{"compound": "non-crystalline In–Ga–Zn oxide with [In]:[Ga]:[Zn] = 5:1:3", "system": "Zn atom (bonded to 4 O at 1.91 to 2.21 Å), defect-free, melt-quenched sample 1", "method": "r2SCAN", "remark": "such values missed their lab check; a learned potential made the glass", "nuclear quadrupole coupling constant C_Q of ⁶⁷Zn [MHz]": -26.8, "asymmetry parameter η of the electric field gradient tensor": 0.78}
{"compound": "a-InGaZnO₄ (cooling rate 3 K/ps)", "system": "Zn atom (bonded to 4 O at 1.94 to 2.15 Å), defect-free, melt-quenched sample 8", "method": "r2SCAN with semicore states", "remark": "such values missed their lab check; a learned potential made the glass", "nuclear quadrupole coupling constant C_Q of ⁶⁷Zn [MHz]": 35.5}
{"compound": "non-crystalline In–Ga–Zn oxide with [In]:[Ga]:[Zn] = 3:1:2", "system": "Zn atom (bonded to 5 O; 3.47 Å from the defect) at an O vacancy (charge +2; the missing O was bonded to 2 In and 1 Ga; nearest metals Ga at 2.4 Å, In at 2.6 Å, Ga at 3.2 Å, In at 3.3 Å and Zn at 3.4 Å)", "method": "HSE06 on r2SCAN geometries", "remark": "such values missed their lab check; a learned potential made the glass; the sign means little, as η is near 1", "nuclear quadrupole coupling constant C_Q of ⁶⁷Zn [MHz]": -22.1}
{"compound": "non-crystalline In–Ga–Zn oxide with [In]:[Ga]:[Zn] = 1:3:2", "system": "Zn atom (bonded to 4 O; 2.92 Å from the defect) at interstitial H (charge -1; as H on metal; nearest metals In at 1.8 Å, Ga at 2.7 Å, Ga at 2.7 Å, Zn at 2.8 Å and Zn at 2.9 Å)", "method": "LAK on r2SCAN geometries", "remark": "such values missed their lab check; a learned potential made the glass; usually not the lowest form at this charge", "nuclear quadrupole coupling constant C_Q of ⁶⁷Zn [MHz]": 20.6}
{"compound": "amorphous In-Zn-O with In:Zn = 1:3", "system": "Zn atom (bonded to 4 O at 1.95 to 2.02 Å) (the higher in coupling of 2 such), defect-free, melt-quenched sample 2", "method": "HSE06 on r2SCAN geometries", "remark": "such values missed their lab check; a learned potential made the glass", "nuclear quadrupole coupling constant C_Q of ⁶⁷Zn [MHz]": -12.1}
{"compound": "non-crystalline In–Ga–Zn oxide with [In]:[Ga]:[Zn] = 2:1:3", "system": "Zn atom (bonded to 4 O; 2.44 Å from the defect) at an O vacancy holding one H (charge +1; as H on metal; the missing O was bonded to 2 In and 2 Zn; nearest metals In at 1.9 Å, Zn at 1.9 Å, In at 2.4 Å, Zn at 2.4 Å and Zn at 3.7 Å)", "method": "r2SCAN", "remark": "such values missed their lab check; a learned potential made the glass", "nuclear quadrupole coupling constant C_Q of ⁶⁷Zn [MHz]": 19.4, "asymmetry parameter η of the electric field gradient tensor": 0.53}
{"compound": "non-crystalline In–Ga–Zn oxide with [In]:[Ga]:[Zn] = 1:1:4", "system": "Zn atom (bonded to 4 O; to 5 O without the defect; 3.80 Å from the defect) at an O vacancy (charge 0; the missing O was bonded to 2 Ga and 1 Zn; nearest metals Ga at 1.4 Å, Ga at 1.6 Å, Zn at 1.7 Å, Ga at 3.1 Å and Ga at 3.5 Å)", "method": "HSE06 on r2SCAN geometries", "remark": "such values missed their lab check; a learned potential made the glass", "nuclear quadrupole coupling constant C_Q of ⁶⁷Zn [MHz]": -8.6}
{"compound": "non-crystalline In–Ga–Zn oxide with [In]:[Ga]:[Zn] = 4:2:3", "system": "Zn atom (bonded to 4 O; to 5 O without the defect; 2.40 Å from the defect) at an O vacancy (charge 0; the missing O was bonded to 3 In and 1 Zn; nearest metals In at 1.7 Å, In at 2.1 Å, Zn at 2.4 Å, In at 2.7 Å and Zn at 3.1 Å)", "method": "HSE06 on r2SCAN geometries", "remark": "such values missed their lab check; a learned potential made the glass; it may ionize in a larger cell", "nuclear quadrupole coupling constant C_Q of ⁶⁷Zn [MHz]": 37.4}
{"compound": "non-crystalline In–Ga–Zn oxide with [In]:[Ga]:[Zn] = 2:1:2", "system": "Zn atom (bonded to 4 O; 3.37 Å from the defect) at interstitial H (charge -1; as H on metal; nearest metals Zn at 1.8 Å, In at 1.9 Å, Zn at 2.4 Å, In at 3.3 Å and Zn at 3.4 Å)", "method": "HSE06 on r2SCAN geometries", "remark": "such values missed their lab check; a learned potential made the glass; usually not the lowest form at this charge", "nuclear quadrupole coupling constant C_Q of ⁶⁷Zn [MHz]": 17.1}
{"compound": "amorphous Ga-Zn-O with Ga:Zn = 1:1", "system": "Zn atom (bonded to 4 O; 3.61 Å from the defect) at interstitial H (charge -1; as a hydroxyl; nearest metals Ga at 2.3 Å, Zn at 2.5 Å, Zn at 2.8 Å, Zn at 2.9 Å and Zn at 3.0 Å)", "method": "HSE06 on r2SCAN geometries", "remark": "such values missed their lab check; a learned potential made the glass; metals trap two of the electrons, and in HSE06 such forms are almost never as stable as charge +1; includes a lasting rearrangement of the glass", "nuclear quadrupole coupling constant C_Q of ⁶⁷Zn [MHz]": 16.4}
{"compound": "amorphous In-Zn-O with In:Zn = 1:1", "system": "Zn atom (neighbours O at 1.90, 1.93, 1.94 and 2.05 Å; nearest metal Zn at 2.81 Å; 3.14 Å from the defect) at interstitial H (charge +1; as a hydroxyl; nearest metals Zn at 2.3 Å, Zn at 2.5 Å, In at 2.7 Å, Zn at 2.7 Å and In at 2.9 Å)", "method": "LAK on r2SCAN geometries", "remark": "such values missed their lab check; a learned potential made the glass; includes a lasting rearrangement of the glass", "nuclear quadrupole coupling constant C_Q of ⁶⁷Zn [MHz]": 27.3, "asymmetry parameter η of the electric field gradient tensor": 0.58}
{"compound": "amorphous Ga-Zn-O with Ga:Zn = 1:5", "system": "Zn atom (bonded to 3 O; to 4 O without the defect; 2.42 Å from the defect) at an O vacancy (charge 0; the missing O was bonded to 1 Ga and 2 Zn; nearest metals Ga at 1.6 Å, Zn at 1.7 Å, Zn at 2.4 Å, Zn at 2.8 Å and Zn at 2.8 Å)", "method": "HSE06 on r2SCAN geometries", "remark": "such values missed their lab check; a learned potential made the glass", "nuclear quadrupole coupling constant C_Q of ⁶⁷Zn [MHz]": 46.6}
{"compound": "non-crystalline In–Ga–Zn oxide with [In]:[Ga]:[Zn] = 3:1:1", "system": "Zn atom (bonded to 4 O; 2.71 Å from the defect) at interstitial H (charge -1; as H on metal; nearest metals Ga at 1.7 Å, In at 1.8 Å, Zn at 2.7 Å, In at 3.2 Å and In at 3.3 Å)", "method": "HSE06 on r2SCAN geometries", "remark": "such values missed their lab check; a learned potential made the glass; usually not the lowest form at this charge; the sign means little, as η is near 1", "nuclear quadrupole coupling constant C_Q of ⁶⁷Zn [MHz]": 17.7}
{"compound": "amorphous In-Ga-Zn oxide (In:Ga:Zn = 1:1:2)", "system": "Zn atom (bonded to 5 O; 3.27 Å from the defect) at an O vacancy holding one H (charge -1; as H on metal; the missing O was bonded to 2 Ga and 1 Zn; nearest metals In at 1.8 Å, Zn at 2.1 Å, Ga at 2.7 Å, In at 3.0 Å and Ga at 3.1 Å)", "method": "HSE06 on r2SCAN geometries", "remark": "such values missed their lab check; a learned potential made the glass; it may ionize in a larger cell; metals trap two of the electrons, and in HSE06 such forms are almost never as stable as charge +1", "nuclear quadrupole coupling constant C_Q of ⁶⁷Zn [MHz]": -23.6}
{"compound": "amorphous Ga-Zn-O with Ga:Zn = 2:1", "system": "Zn atom (bonded to 4 O; 3.34 Å from the defect) at an O vacancy holding one H (charge +1; as H on metal; the missing O was bonded to 3 Ga; nearest metals Ga at 1.9 Å, Ga at 2.4 Å, Ga at 2.6 Å, Ga at 3.0 Å and Zn at 3.3 Å)", "method": "HSE06 on r2SCAN geometries", "remark": "such values missed their lab check; a learned potential made the glass; includes a lasting rearrangement of the glass", "nuclear quadrupole coupling constant C_Q of ⁶⁷Zn [MHz]": -24.3}
{"compound": "amorphous In-Zn-O with In:Zn = 1:5", "system": "Zn atom (bonded to 4 O; 2.56 Å from the defect) at an O vacancy holding two H (charge +2; as one H on metal and a hydroxyl; the missing O was bonded to 3 In; nearest metals In at 2.1 Å, In at 2.2 Å, In at 2.9 Å, Zn at 3.5 Å and In at 3.6 Å)", "method": "HSE06 on r2SCAN geometries", "remark": "such values missed their lab check; a learned potential made the glass", "nuclear quadrupole coupling constant C_Q of ⁶⁷Zn [MHz]": 13.3}
{"compound": "amorphous In-Ga-Zn oxide (In:Ga:Zn = 1:3:6)", "system": "Zn atom (bonded to 4 O; 3.53 Å from the defect) at interstitial H (charge -1; as a hydroxyl; nearest metals Zn at 2.5 Å, Zn at 2.6 Å, In at 2.7 Å, Ga at 3.0 Å and Zn at 3.0 Å)", "method": "r2SCAN", "remark": "such values missed their lab check; a learned potential made the glass; it may ionize in a larger cell; metals trap two of the electrons, and in HSE06 such forms are almost never as stable as charge +1; includes a lasting rearrangement of the glass", "nuclear quadrupole coupling constant C_Q of ⁶⁷Zn [MHz]": 32.9, "asymmetry parameter η of the electric field gradient tensor": 0.31}